Computed values

| Formula | Case | Functional | Remark | ¹⁷O quadrupolar coupling constant C_Q [MHz] |
|---|---|---|---|---|
| a-InGaZnO4 at a low density of 5.24 g/cm³ | O atom (bonded to 1 In and 2 Ga; 3.23 Å from the defect) at interstitial H (charge -1; as H on metal; nearest metals In at 1.9 Å, In at 2.1 Å, Ga at 3.1 Å, Zn at 3.3 Å and Zn at 3.5 Å) | LAK on r2SCAN geometries | such values missed their lab check; a learned potential made the glass; usually not the lowest form at this charge | 5.11 |